Simulation summary

Bi2STeCl2 (space group P3m1) / PBEsol+D3(BJ) (remark: doubtful: it includes the strain energy of another functional's geometry) / formation energy: -0.66 eV/atom
monoclinic Nb3B4 (space group #12), point defect Cd_Nb (7-fold site), 1/15 substitution / r²SCAN / density of states within about 0.4 eV of the Fermi level: 0.247 states/eV per atom
monoclinic YAg4Al8 (space group #12), point defect V_Al⁰ (14-fold site), 26-atom supercell, referenced to the pure elements / PBEsol / formation energy: 0.62 eV
tetragonal TiNbO4 (space group #109) / SevenNet-l3i5 (machine-learned potential) / lowest optical phonon at the zone centre (negative if imaginary): 85.24 cm⁻¹
Sb4Sc3BiSe6Te6 (space group Pm) / PET-OMAD-S+D3(BJ) (machine-learned potential) / volume: 26.2 Å³/atom
tetragonal Ti3Pt5 (space group #123), (110) face, 11.7 Å thick layer / optPBE-vdW / calculated band gap: 0.00 eV
tetragonal TiNb2Mo5 (space group #139), point defect Ta_Ti, 1/4 substitution / PBEsol / substitution energy: -0.13 eV
RhAg3Zn4 (space group P4/mmm), (110) surface, 8.6 Å film / r²SCAN (remark: doubtful) / density of states within about 0.2 eV of the Fermi level: 0.409 states/eV per atom
orthorhombic Ti7Rh (space group #71), (100) face, 4.6 Å thick layer / vdW-DF3-opt2 / density of states within about 0.2 eV of the Fermi level: 1.717 states/eV per atom
tetragonal V2Ir3Al (space group #123), point defect Zn_Al, 1/4 substitution / r²SCAN / lattice constant a: 2.801 Å / lattice constant c: 10.40 Å / mean distance from the doped site to its 12 nearest neighbours: 2.676 Å / change in volume per atom: 0.071 %
trigonal Fe2Co3Ge (space group #164), (10-10) face, 10.3 Å thick layer / HSE06 / density of states within about 0.2 eV of the Fermi level: 0.159 states/eV per atom / spin polarisation near the Fermi level: 65.52 % / largest spin moment on one atom: 3.417 μB
LiAuP2 (space group C2/m) / PET-OMat-S (machine-learned potential) (remark: without LO-TO splitting) / highest zone-center phonon: 482 cm-1